| Crystal | Symmetry | System | Functional | Remark | Result | expt. |
|---|---|---|---|---|---|---|
| A-La₂O₃ | - | - | DFT-PBEsol | - | lattice constant a 3.906 Å; cell parameter along the c axis 6.040 Å; mass per unit volume 6.779 g/cm³; mean nearest-neighbour distance 2.419 Å | a = 3.93, c = 6.12 Å (hexagonal La2O3 type, X-ray diffraction), density 6500 kg/m³ |
| Ta2Zr2C3Si | R3m | - | DFT (LDA) | - | formation energy from the elements -0.71 eV/atom | - |
| trigonal HgS₂Zn | P3m1 | - | Stillinger-Weber (force field) | without LO-TO splitting | highest optical phonon frequency at Γ 449 cm-1 | - |
| cubic BiKLaO₆Zr | F-43m | - | MACE-MPA-0 (machine-learned potential) | - | atomic volume 15.5 Å³/atom | - |
| hexagonal Laves phase Os₂Y | - | -4.5% biaxial (0001) strain at constant perpendicular cell length | PET-OMAD-S (machine-learned potential) | - | E_strained − E_unstrained 120.4 meV per atom; direction-averaged in-plane stress σip (positive for tension) -27.82 GPa | - |
| monoclinic Ba₄HfO₈Sn | C2/m | - | WC | - | atomic volume 16.4 Å³/atom | - |
| Sn3Si2Ge5 | R3m | +0.8% uniaxial strain along [0001] | GFN1-xTB (tight binding) | - | atomic volume 26.1 Å³/atom | - |
| orthorhombic GeSi | Pmma | - | DFT-PBE | - | lattice constant a 3.965 Å; unit cell dimension b 3.974 Å; cell parameter along the c axis 5.606 Å; mass per unit volume 3.786 g/cm³; mean nearest-neighbour distance 2.410 Å; shortest Ge nearest-neighbour distance 2.431 Å | - |
| L12 Co₃Nb | - | -3% biaxial (001) strain at constant perpendicular cell length | SCAN | - | computed E_gap 0.00 eV | - |
| InCu7O4 | P2/m | -3% uniaxial strain along [001] | DFT-PBE | - | E_strained − E_unstrained 1.519 meV per atom; uniaxial stress (tension positive) -1.076 GPa | - |
| LiAlO2 | P41212 | - | DFT (r2SCAN) | - | c33 181.4 GPa; c44 64.87 GPa; Poisson's ratio from the Hill-averaged bulk and shear moduli 0.270; polycrystalline longitudinal elastic wave velocity vl 8.121 km/s; isotropic aggregate VS 4.556 km/s; Debye temperature from elastic constants 691.8 K | LiAlO2 (phase not stated): Debye temperature 676 K (calorimetric, low-temperature heat capacity) |
| orthorhombic MgW | Cmmm | - | DFT-PBEsol | - | lattice constant a 3.355 Å; unit cell dimension b 4.218 Å; cell parameter along the c axis 4.698 Å; mass per unit volume 10.40 g/cm³; mean nearest-neighbour distance 2.695 Å; shortest Mg nearest-neighbour distance 2.695 Å | - |
| orthorhombic Mo₂NiW | Cmm2 | uniaxial ε_[100] = +1.6%, ε⊥ = 0 | DFT-PBEsol | - | mean nearest-neighbour distance 2.572 Å; shortest Ni nearest-neighbour distance 2.536 Å; first-shell Ni bond distance (max.) 3.270 Å | - |
| monoclinic Bi₃SbSe₃Te₃ | Cm | +3% biaxial (001) strain at constant perpendicular cell length | DFT-PBEsol | - | E_strained − E_unstrained 10.97 meV per atom; direction-averaged in-plane stress σip (positive for tension) 1.772 GPa | - |
| rhombohedral HgSSeZn | R3m | +3% biaxial (0001) strain at constant perpendicular cell length | DFT-PBE | - | E_strained − E_unstrained 13.34 meV per atom; direction-averaged in-plane stress σip (positive for tension) 2.927 GPa | - |
| bcc Co | - | - | DFT-PBEsol | - | mass per unit volume 9.233 g/cm³; mean nearest-neighbour distance 2.397 Å; lattice constant a 2.768 Å; minimum distance from Co to any other atom 2.397 Å | a = 2.827 Å (bcc); Co (α, hexagonal, P63/mmc): density 8.9 g/cm³ |
| Cr6OsO12 | R-3 | - | PBE+U | - | atomic volume 10.5 Å³/atom | - |
| fcc Cu | - | - | DFT-PBE | - | average DOS within approximately ±0.2 eV of the Fermi level 0.305 states/eV per atom; average electron speed at the Fermi level 10.89 10⁵ m/s; G_VRH 50.21 GPa; VRH Young's modulus 134.3 GPa; ΔE relative to I4/mmm -38.94 meV per atom; Poisson's ratio from the Hill-averaged bulk and shear moduli 0.338 | shear modulus 45 GPa (291 K), Young's modulus 117 GPa (hard temper), Poisson's ratio 0.34 (isotropic) |
| tetragonal F₂HSc | P4/mmm | - | DFT-PBE | without LO-TO splitting | highest optical phonon frequency at Γ 1349 cm-1 | - |
| monoclinic Fe₃Mn | P2/m | - | AM05 | doubtful: it includes the strain energy of another functional's geometry | formation energy from the elements 0.05 eV/atom | - |
| monoclinic GeO₈Ti₂Zr | P2 | uniaxial ε_[010] = +3%, ε⊥ = 0 | DFT-PBE | - | E_strained − E_unstrained 8.470 meV per atom; uniaxial stress (tension positive) 7.367 GPa | - |
| wurtzite CdTe | P63mc | -0.5% biaxial strain in the (0001) plane | Stillinger-Weber (force field) | - | lowest ω_opt(Γ) (< 0 if imaginary) 53.43 cm-1 | - |
| B2 RuAl | Pm-3m | - | PET-OMAD-S (machine-learned potential) | without LO-TO splitting | highest optical phonon frequency at Γ 317 cm-1 | - |
| BrINi | - | free-standing 2D crystal | LAK | doubtful | ionization potential 5.47 eV | - |